Simulation summary

CsSbTe4 in P21/c
functional: HSE
calculated band gap: 0.38 eV

Na2CuTiO4 in P-1
functional: r2SCAN+U
crystal density: 4.28 g cm⁻³
energy above the lowest-energy combination of other phases: 30 meV atom⁻¹

AlSiS in R-3m, No. 166, temperature: 300
functional: r2SCAN+D4
κ<sub>L</sub> along c at 300 K (r2SCAN-BTE): 3.42 W/m-K

Ba<sub>4</sub>NiFeRe<sub>2</sub>O<sub>12</sub> in R-3m, No. 166
functional: r²SCAN
volume per atom: 13.1 A^3/atom

Pr3Os4Ge13 in Pm-3n
functional: r²SCAN
bulk modulus K: 123 GPa

Ba<sub>2</sub>Sn<sub>3</sub>O<sub>8</sub> in R-3m, No. 166
functional: r²SCAN
calculated band gap: 2.57 eV

Sm<sub>4</sub>Ni<sub>10</sub>As<sub>7</sub> in P-6, No. 174
functional: r2SCAN+rVV10
crystal density: 8.77 g cm⁻³
energy above the lowest-energy combination of other phases: -4 meV atom⁻¹
DOS at E<sub>F</sub>: 0.65 per eV per atom

Mg2ZrS3 in P-3m1
functional: r2SCAN+rVV10
E<sub>form</sub>: -1.62 eV per atom